Computed values

dissociative ionization of gaseous CH2FCF3 into CF3CHF + H⁺ + 2 e⁻ by electron impact, parent molecule: 1,1,1,2-tetrafluoroethane / r2SCAN-D4//ωB97X-D3(BJ) / thermochemical reaction threshold ΔE(0 K) 17.68 eV
the reaction Al(CH3CH(CH2)CH3)2(Cp)* → Al(CH3CH(CH2)CH3)2* + (Cp)* on Al-terminated Al3Ti(110) / harmonic transition-state theory on RPBE//rev-vdW-DF2 (remark: the reactant is unbound in this method, so this means little) / log10 of the forward rate coefficient in s⁻¹ at 200 °C 5.8 / log10 of the forward rate coefficient in s⁻¹ at 300 °C 7.0 / log10 of the forward rate coefficient in s⁻¹ at 400 °C 7.8
bare m-HfO2(001) surface, etch step *Hf + *OH + HBr(g) → *Hf-Br + H2O(g) (HBr turning OH into H2O; once the site has reacted with 1 HBr), surface unit cell of 1.06 nm² / RPBE//r2SCAN+rVV10 (remark: not checked against measurements; a higher saddle may lie on the way; a lower path may exist; the reference surface relaxed to a lower form; the saddle covers only a later part of the step; the saddle covers only part of the step; the surface is metastable, as it has a lower form) / transition-state energy relative to the adsorbed products 0.39 eV
β-Si3N4, P_Si–O_N pair, ground-state configuration in each charge state / r2SCAN (remark: the pair may not be bound; not checked against measurements) / (2+/0) transition level above the valence band 1.15 eV / ∂(ε(+2/0) − E_VBM)/∂P 10 meV/GPa / pressure coefficient of the (+2/0) transition level relative to the conduction band, as depth below the CBM 5 meV/GPa
amorphous In-Ga-Zn oxide (In:Ga:Zn = 1:3:2), O atom (bonded to 1 In and 2 Zn; 3.81 Å from the defect) at an O vacancy holding one H (charge +1; as H on metal; the missing O was bonded to 2 Ga and 1 Zn; nearest metals Ga at 1.9 Å, Zn at 1.9 Å, Ga at 2.4 Å, Ga at 3.7 Å and Zn at 3.9 Å) / HSE06 on r2SCAN geometries (remark: such values missed their lab check; a learned potential made the glass) / C_Q (e²qQ/h) of ¹⁷O 4.47 MHz
YAG (Y3Al5O12) (space group Ia-3d), W on Y's site / HSE06 (remark: spin-orbit coupling matters here, and is left out; less sure for a partly filled d or f shell; the host's gap may be too narrow) / (3+/2+) triple donor level above the valence band 1.47 eV / (3+/2+) triple donor level below the conduction band 4.82 eV / (2+/+) double donor level above the valence band 2.98 eV / (2+/+) double donor level below the conduction band 3.32 eV / (+/0) donor level above the valence band 4.69 eV / donor ionization energy (+/0) 1.60 eV
amorphous Al2O3 with a surface OH density of 7.2 nm⁻², S atom (bonded to O and Al of the surface; accepting an H bond from O) of reacted atomic S (turned into HOS (with OH from the slab, on Al)), areal coverage of 0.90 per square nanometer / PBEsol ΔSCF on r2SCAN+rVV10 geometries (remark: not checked against measurements; one small patch, and a learned potential made the glass; the surface is metastable, as it has a lower form; other products may be lower; less sure, as electrons probably drifted into a level that the hole pulls down) / sulfur 2p3/2 core-electron binding energy shift (ΔCEBE) from S bonded to 2 H in gaseous H2S -1.80 eV
aqueous-phase F⁻ attack that cleaves the Si–N bond of the SiN_x model cluster Si(OH)3-NH2, 1 further explicit water, etchant at 1 mol/L, associative path / r2SCAN-D4/SMD//B3LYP-D4 (remark: this method missed its lab check; the change with temperature is unreliable; with so few waters the separated reactants lie too high, so the etchant seems too reactive; ωB97M-V's Si-N barriers are far below those from measured etch rates) / log₁₀(k_TST/s⁻¹) per bond (80 °C, [etchant] = 1 M) 9.4